ordered Al0.25In0.5Ga0.25As0.5Sb0.5 (space group Pmm2, orthorhombic) | DFT (PBEsol) | mean distance from Al to its 4 nearest neighbours: 2.585 Å
SnSiC2 (space group P3m1), neutral Sn-on-Si antisite (site 1 of 2), 32-atom cell, from the pure elements | DFT (PBEsol) | formation energy: 1.62 eV
In3AlGa2P3As3 (space group P31m, trigonal), neutral In-on-P antisite defect (InP), supercell of 36 atoms | DFT (r2SCAN) (remark: doubtful: the moment doesn't fit the electron count, so bands are partly filled on this k-mesh) | net spin moment of the cell: 0.750 μB | largest spin moment on one atom: 0.054 μB
GaAlAsP (space group P3m1) | DFT (PBEsol) | highest zone-centre vibration of the computed cell: 417.2 cm⁻¹
CoNi2Si6 (space group P-3m1), (11-20) surface, 7.6 Å film | DFT (PBE) | density of states within about 0.2 eV of the Fermi level: 0.285 states/eV per atom
Li4NF (space group I41/a), (001) surface, 7.4 Å film | PET-MAD-S 1.6 (machine-learned potential) | surface energy: 0.75 J/m²
LuGa3(1 1 1) surface (space group Pm-3m, cubic), film thickness 9.6 Å | DFT (r2SCAN) | work function: 4.14 eV
Li3BaGaTe4 (space group P-43m, cubic), neutral Te vacancy (VTe), 36-atom simulation cell, with respect to the elemental phases | DFT (PBEsol) | formation energy: 1.05 eV
Al3InSb4 (space group P-43m), neutral Al-on-Sb antisite, 32-atom cell | DFT (PBE) | mean outward shift of the defect site's first shell of neighbours: -0.124 Å | largest shift of a host atom: 0.246 Å
TaNbCN (space group P3m1, trigonal) | DFT (PBEsol) | lattice constant a: 3.010 Å | lattice constant c: 5.447 Å
α-Al2O3(0001) surface (space group R-3c, rhombohedral), film thickness 8.8 Å | HSE06@PBE | electron affinity: 1.48 eV [experimental value: Al2O3 (amorphous): electron affinity 3 eV]
HfSnO4 (space group Cmmm, orthorhombic), N atom occupying an O lattice site (NO) (next to 2 Hf and 1 Sn), 12.5% N doping, -0.8% biaxial strain in the (010) plane ({110} in the parent tetragonal cell) | DFT (PBEsol) | lattice constant a: 6.720 Å | lattice constant b: 6.860 Å | lattice constant c: 3.169 Å | mean distance from the doped site to its 3 nearest neighbours: 2.092 Å | change in volume per atom: 0.256 %